First-principles data

GGA-PBE predicts that LaPt$_4$Si$_2$ [No. 65] (spin polarisation off) has a mass density of 13.07 g/cm^3, a crystal binding energy relative to isolated atoms of 5.91 eV atom⁻¹ and an electronic DOS g(E$_F$) of 0.94 per eV per atom.
r2SCAN+U gives Ba$_2$MnTeO$_6$ [No. 225] a mass density of 6.59 g/cm^3 and an E$_{hull}$ (compound itself excluded from the hull) of -52 meV/atom.
When UO2F2 (R-3m) is measured, the density is 6.37 g/cm³. r2SCAN+rVV10 predicts that uranyl difluoride [No. 166] has a mass density of 6.67 g/cm^3, an E$_{hull}$ (compound itself excluded from the hull) of -96 meV/atom and a crystal binding energy relative to isolated atoms of 6.16 eV atom⁻¹.
r2SCAN+U gives BaNiO2 [Cmcm, #63] a mass density of 6.03 g/cm^3 and an E$_{hull}$ (compound itself excluded from the hull) of 22 meV/atom.
GGA-PBE predicts that Sc$_6$Be$_7$Si$_5$ [No. 189] has a mass density of 3.00 g/cm^3, an E$_{hull}$ (compound itself excluded from the hull) of 40 meV/atom, a crystal binding energy relative to isolated atoms of 4.60 eV atom⁻¹ and an electronic DOS g(E$_F$) of 0.47 per eV per atom.
Experiment gives CuBC4N4 (P-43m) a density of 1.849 g/cm³ (from X-ray cell). r2SCAN meta-GGA gives copper(I) tetracyanoborate [No. 215] a mass density of 1.90 g/cm^3, an E$_{hull}$ (compound itself excluded from the hull) of 492 meV/atom and a crystal binding energy relative to isolated atoms of 5.76 eV atom⁻¹.
Measurements on V3O7 (C2/c) find a density of 3.58 g/cm³. r2SCAN+U gives V3O7 [P21/m] a mass density of 3.14 g/cm^3 and an electronic DOS g(E$_F$) of 0.171 per eV per atom.
r2SCAN+rVV10 predicts that UNF$_2$ [No. 63] has a mass density of 9.43 g/cm^3 and a crystal binding energy relative to isolated atoms of 6.16 eV atom⁻¹.
When LiBO2 (P21/c) is measured, the density is 2.18 g/cm³. r2SCAN meta-GGA predicts that monoclinic lithium metaborate has a mass density of 2.23 g/cm^3, an E$_{hull}$ (compound itself excluded from the hull) of 38 meV/atom and a crystal binding energy relative to isolated atoms of 5.89 eV atom⁻¹.
r2SCAN+rVV10 predicts that ordered Hg$_{0.5}$Cd$_{0.5}$Te [No. 115] has a mass density of 6.81 g/cm^3, an E$_{hull}$ (compound itself excluded from the hull) of 5 meV/atom and a crystal binding energy relative to isolated atoms of 2.10 eV atom⁻¹.
r2SCAN meta-GGA predicts that Rb$_4$AgAu$_3$ [No. 229] has a mass density of 6.15 g/cm^3, a crystal binding energy relative to isolated atoms of 2.20 eV atom⁻¹ and an electronic DOS g(E$_F$) of 0.01 per eV per atom.
r2SCAN meta-GGA gives Cs$_2$SrSn$_4$ [No. 12] a mass density of 4.37 g/cm^3, an E$_{hull}$ (compound itself excluded from the hull) of 35 meV/atom and a crystal binding energy relative to isolated atoms of 2.78 eV atom⁻¹.